Simulation summary

1. gas-phase reaction Lu(NEt2)3 → Lu(NEt2)2 + NEt2: PBE0-D3(BJ) Lu-N bond distance to the departing ligand in the reactant complex 2.134 angstrom, overall Wiberg-Mayer bond order between the leaving ligand and the rest of the complex 0.83, relaxed force constant of the cleaved bond, before cleavage 215 N/m, Bader charge of the leaving ligand in the reactant -0.69 e, electronic dissociation energy to unrelaxed fragments 361 kJ/mol
2. splitting of adsorbed cyclo[CH(SiI)CHCHCHCH] into surface-bound Cp and SiI fragments on the IrSi(011) slab terminated by silicon (cell edges b < a < c): r²SCAN+rVV10//rev-vdW-DF2 (remark: not checked against measurements; an adsorbate has partly split) energy change of the surface reaction, each species adsorbed on its own 0.63 eV
3. oxygen vacancy (V_O) in the vicinity of the SiO2/GaN(1-100) interface, a-SiO2 side, 3.5 Å from interface 2, site with 2 Si nearest neighbors: HISS (remark: one site in one model; shallow levels aren't counted) q(EF = E_VBM), GaN 2 e, lowest-energy charge state with the Fermi level at the GaN CBM 0.00 e
4. TiO2(101) (anatase, clean surface), ordered monolayer of the amine C6H7N (R-NH2 → RNH2*, R = phenyl), 2.58 molecules/nm², 1 per cell: r²SCAN+rVV10 on rev-vdW-DF2 geometries (remark: this kind of calculation missed its lab check; such changes were mostly too negative) ΔWF upon coating (vacuum-level offset, band bending not included) -1.50 eV
5. a-InGaZnO4 (low density, 5.53 g/cc), O vacancy holding one H (charge 0; as H on metal; the missing O was bonded to 3 In and 1 Ga; nearest metals Ga at 1.9 Å, In at 2.3 Å, In at 2.5 Å, In at 2.8 Å and In at 2.9 Å): r2SCAN (remark: not checked against measurements; a learned potential made the glass; this form is never the stable one in HSE06) In, Ga and H hyperfine-induced ESR width (SD of the full spectrum about its centre) 565.7 mT, standard deviation of the full EPR spectrum due to In, Ga and H hyperfine splittings excluding the largest-contributing nucleus 6.8 mT, spin PR (fraction of the ~170-atom supercell) 0.027
6. FeF5(H2O)²⁻ ion in water solution, geometry: octahedral, multiplicity: 6: B3LYP-D4/C-PCM with no outer waters smallest bond length between Fe and F 1.916 angstrom, largest iron–fluorine bond distance 1.951 angstrom, Fe–Ow bond distance 2.314 angstrom
7. Si(111) with each surface Si atom capped by one hydrogen atom, reaction Si-H* + SiH2(NEt2)2 → Si-SiH2(NEt2)* + HNEt2 (ligand exchange on a hydrogen-ended surface), cell area 1.15 nm²: rev-vdW-DF2//r²SCAN+rVV10 (remark: not checked against measurements) barrier height ΔE‡ referenced to the adsorbed reactant state 0.98 eV, transition-state energy relative to the separated reactants 0.38 eV, reverse activation energy relative to the adsorbed products 0.63 eV, overall ΔE‡ including the desorption step (greatest rise from any state to any that follows it) 0.98 eV
8. Ti(NH3)Br2(a) → Ti(NH2)Br2(a) + H(a) on TiN(100)-N/Ti: harmonic transition-state theory on RPBE//rev-vdW-DF2 log10 kf(200 °C) in s⁻¹ 4.7, log10 kf(300 °C) in s⁻¹ 5.9, log10 kf(400 °C) in s⁻¹ 6.9, log10 of the reverse rate constant in s⁻¹ at 300 °C, per site at unit coverages 3.0
9. pristine RuAl(110), surface Al atom (bonded to 6 Ru and 2 Al, and to W of the adsorbate; 0.3 Å below the adsorbate-free surface's top heavy atom) beside intact adsorbed WCl5, adsorbate coverage of 1.00 per nm²: r²SCAN ΔSCF on r²SCAN+rVV10 geometries (remark: its lab check passed, but had no case like this; its calibration, in a metal, may not carry over; at best metastable, as a reacted form is lower; may include a change of magnetic state) EB(Al 2p3/2) (EF = 0, calibrated to one experimental line) 71.39 eV
10. OH-terminated amorphous SiO2 (4.1 OH nm⁻²), reaction OH* + PhCOOH → C7H5O2* + H2O (PhCOOH = benzoic acid), cell footprint 1.45 nm², gas pressure set to 10 Pa: transition-state theory on optB88-vdW//r²SCAN+rVV10 (remark: not checked against measurements; one patch of a glass that a learned potential made; the slab has a lower form; with estimated vibrations) Arrhenius desorption energy E_des of the gaseous product, T = 250 °C 0.58 eV, base-10 logarithm of the product desorption rate constant in s⁻¹ at 250 °C 9.8
11. silylation channel of the gas-phase GeCl4 + Si2H6 reaction leading to GeCl3SiH3 + SiH3Cl: transition-state theory with Eckart tunneling on ωB97M-V//ωB97X-D3(BJ) (remark: not checked against measurements) decadic logarithm of the reaction rate constant in cm³ per molecule per second at 100 °C in the high-pressure limit -45.3, decadic logarithm of the reaction rate constant in cm³ per molecule per second at 200 °C in the high-pressure limit -38.7, decadic logarithm of the reaction rate constant in cm³ per molecule per second at 300 °C in the high-pressure limit -34.4, decadic logarithm of the reaction rate constant in cm³ per molecule per second at 400 °C in the high-pressure limit -31.3
12. baddeleyite-type HfO2, carbon-magnesium pair (CO–MgHf), charge +1, at a 3-fold site of O, C1 symmetry, local vibrational mode: the only one: HSE06 at r²SCAN's lattice (remark: its lab check passed, but had no case like this) harmonic wavenumber ν̃ 1065 cm-1